AlH(CH3)(ads) on (Al,Sc)-terminated Al3Sc(111) (Sc precoverage = 10.3 atoms/nm²) (1.16 nm² cell) was studied in rev-vdW-DF2 (remark: an adsorbed state may be short-lived), where its d_min(Al–Sc), adsorbate Al to surface Sc equals 2.74 Å, its d_min(C–Sc), adsorbate C to surface Sc equals 2.35 Å, its d_min(H–Sc), adsorbate H to surface Sc equals 2.09 Å, its d_Al–C of the adsorbed species equals 2.11 Å, its longest C-H bond length in the adsorbate equals 1.12 Å and its d_Al–H of the adsorbed species equals 1.89 Å.